crystal; space group; system; functional; remark; result
hexagonal intermetallic MgYRh (10-10); P-62m; d_slab = 18.8 Å; optB88-vdW; -; DOS within ~0.2 eV of EF 0.515 states/eV per atom
rhombohedral PbSnSSe (10-10); R-3m; d_slab = 4.8 Å; WC; doubtful: it includes the strain energy of another functional's geometry; surface formation energy 0.38 J/m^2
rhombohedral potassium rhodium selenide KRhSe2 (11-20); R3m; d_slab = 7.7 Å; mBEEF; -; E_vac − E_CBM 3.18 eV
Ag8Ge; C2/m; -; PET-OMat-S (machine-learned potential); -; mean atomic volume 17.8 A^3/atom
monoclinic intermetallic Fe5Co3NiPd; Cm; -; r²SCAN; -; mean atomic volume 11.9 A^3/atom
tetragonal calcium copper oxide CaCuO2; P4/mmm; Nb at the Ca position, substitution level 1/8; PBEsol; -; DOS within ~0.4 eV of EF 0.204 states/eV per atom
orthorhombic manganese cobalt aluminum boride Mn2CoAl2B2 (100); Cmmm; d_slab = 4.3 Å; PBEsol; -; E_vac − EF 4.49 eV
triclinic K3H2GeNO3; P-1; neutral N-site vacancy, 40-atom supercell, elemental reference states; PBEsol; -; formation energy 3.15 eV
tetragonal intermetallic Ti3Pd5; P4/mmm; Hf at the Ti position (next to 9 Pd and 5 Ti), substitution level 1/12; r²SCAN-L; -; DOS within ~0.4 eV of EF 0.740 states/eV per atom
monoclinic ordered Sc3AsTe1.5Se0.5; C2/m; neutral Se on the As site, 36-atom supercell, elemental reference states; r²SCAN+SOC; doubtful: it includes the strain energy of another functional's geometry; formation energy -0.18 eV
Cd4Hg2Se3Te3; Pm; neutral Hg vacancy (site 2 of 2), 24-atom cell, from the pure elements; LDA; doubtful: it includes the strain energy of another functional's geometry; formation energy 2.13 eV
monoclinic ordered Sn0.75Ge0.25O2; Cm; neutral Sn-site vacancy (site 2 of 3), 36-atom supercell; PBEsol; -; "total spin moment ms of the cell 4 μB; highest spin moment of any atom 0.587 μB"